Simulation summary

1. 4H-silicon carbide (P63mc, no. 186), Si vacancy, 4H polytype, quasi-cubic (k) Si site, charge +2, no free-carrier scattering, averaged over directions: PBEsol (partly with r2SCAN force constants) + T-matrix and Boltzmann transport (remark: the same calculation in r2SCAN missed its lab check on dopants that give free carriers; the defect's scattering is probably a little low; the change in the bonds probably reaches beyond the atoms calculated; rough, as its electronic state depends on the k-points; a lower structure may have been missed; this charge state may not be the stable one; sensitive to a small gap between the defect's levels) lattice thermal conductivity at 300 K (1e17 defects/cm³) 423 W/(m K), lattice thermal conductivity at 300 K (1e18 defects/cm³) 405 W/(m K), lattice thermal conductivity at 300 K (1e19 defects/cm³) 300 W/(m K), lattice thermal conductivity at 300 K (1e20 defects/cm³) 131 W/(m K)